[LAK on r2SCAN geometries] low-density amorphous structure of InGaZnO4 at 5.24 grams per cubic centimetre, O vacancy (charge +1; the missing O was bonded to 2 In and 1 Ga; nearest metals Ga at 1.8 Å, In at 2.3 Å, In at 2.4 Å, Ga at 3.2 Å and In at 3.4 Å) (remark: not checked against measurements; a learned potential made the glass; this form is never the stable one in HSE06): In, Ga and H hyperfine-induced ESR width (SD of the full spectrum about its centre) = 87.2 mT, rms EPR linewidth ΔB_rms (whole pattern, In, Ga and H hyperfine structure, top-contributing nucleus left out) = 15.6 mT, fractional spin participation ratio in a supercell of approximately 170 atoms = 0.035